Computed values

formula; symmetry; case; method; remark; formation energy E_f [eV]
SnGe2Si7; Imm2, No. 44; neutral Si antisite on the Sn site (Si_Sn), 50-atom cell, μi = μi(pure element); r²SCAN+SOC; doubtful: it includes the strain energy of another functional's geometry; -0.44
Cu2HgBr3I; Cm, No. 8; neutral vacant Br site (Va_Br) (site 2 of 2), 35-atom cell, μi = μi(pure element); HSE06 hybrid DFT; doubtful: it includes the strain energy of another functional's geometry; 2.33
H2Ti6O13; C2/m; neutral O vacancy (site 4 of 7), 42-atom cell, from the pure elements; GAM; doubtful: it includes the strain energy of another functional's geometry; 4.80
YNi3Si3; I4/mmm, No. 139; neutral vacant Ni site (Va_Ni) (5-fold site), 28-atom cell, μi = μi(pure element); DFT-LDA; doubtful: it includes the strain energy of another functional's geometry; 2.30
Nb2W2S3Se5; Pm, No. 6; neutral vacant W site (Va_W) (next to 2 S and 4 Se), 24-atom cell, μi = μi(pure element); MACE-MPA-0 (machine-learned potential); doubtful: it includes the strain energy of another functional's geometry; 3.55
Zr3RhGa5; P31m; neutral Rh interstitial, 27-atom cell, from the pure elements; HSE06 hybrid DFT; doubtful: it includes the strain energy of another functional's geometry; 2.01
CaCu3Sn4O12; Im-3, No. 204; neutral vacant Sn site (Va_Sn), 40-atom cell, μi = μi(pure element); r²SCAN+D3(BJ)-ATM; -; 8.26
ZrAg2In; P4mm, No. 99; neutral Ag antisite on the In site (Ag_In), 32-atom cell, μi = μi(pure element); r²SCAN+SOC; doubtful: it includes the strain energy of another functional's geometry; 0.53